Computed values

Cu in Fm-3m, Rh-O pair (Rh on Cu's site and interstitial O), 108-site supercell, 3.06 Å apart, sharing 3 host neighbours, O beside 6 Cu by r2SCAN → change in the relaxation volume on pairing -0.4 Å³, largest displacement of a host atom 0.21 Å, Bader charge of Rh -0.41 e, shortest Rh-Cu distance 2.55 Å, displacement of Rh off the lattice site 0.02 Å, Bader charge of O -1.13 e